Computed values

Task: estimate the GGA-PBEsol result for orthorhombic Pd$_{3}$Nb$_{2}$Se$_{8}$ [Pbam, orthorhombic] (-2% equibiaxial strain in (001)) (remark: doubtful).
Answer: directional harmonic mean hole mass ⟨1/m$_{h}$*⟩⁻¹ 0.716 m_0

Q: What does vdW-DF-C09 give for Sn3GeO8 [Immm]?
A: The directional harmonic mean hole mass ⟨1/m$_{h}$*⟩⁻¹ is 1.385 m_0.

Q: What does SCAN give for LaBaAlTiO6 [F-43m] (on the lattice of LaPbAlTiO6) (remark: doubtful)?
A: The directional harmonic mean hole mass ⟨1/m$_{h}$*⟩⁻¹ is 1.075 m_0.

Q: What does r²SCAN+rVV10 give for GeSb2S4 [R3m] (remark: doubtful: the gap is so narrow that the bands may be inverted)?
A: The directional harmonic mean hole mass ⟨1/m$_{h}$*⟩⁻¹ is 1.745 m_0.

Task: estimate the LDA result for trigonal Ga$_{2}$AlP$_{3}$ [P3m1, trigonal].
Answer: directional harmonic mean hole mass ⟨1/m$_{h}$*⟩⁻¹ 0.235 m_0

Task: estimate the PBE+D3(BJ) result for orthorhombic WMoSTe$_{2}$Se [Pmn2$_{1}$, orthorhombic] (under biaxial strain of +3.6% in the (010) plane, other dimensions fixed).
Answer: directional harmonic mean hole mass ⟨1/m$_{h}$*⟩⁻¹ 0.906 m_0, strain energy per atom 31.76 meV per atom and mean in-plane stress (negative in compression) 6.355 GPa

Task: estimate the GGA-PBEsol result for monoclinic K$_{2}$La$_{2}$SiC$_{3}$O$_{12}$ [Pm, monoclinic] (under biaxial strain of +2.25% in the (001) plane, other dimensions fixed) (remark: doubtful).
Answer: directional harmonic mean hole mass ⟨1/m$_{h}$*⟩⁻¹ 2.463 m_0

Q: What does RPBE give for a sheet of HfS2?
A: The directional harmonic mean hole mass ⟨1/m$_{h}$*⟩⁻¹ is 0.266 m_0.